First-principles data

PBEsol run on zinc sulfide (ZnS) [P63mc], (0001) in-plane biaxial strain of +1% finished: lattice strain Δd/d0 of the (0001) planes = -0.649 %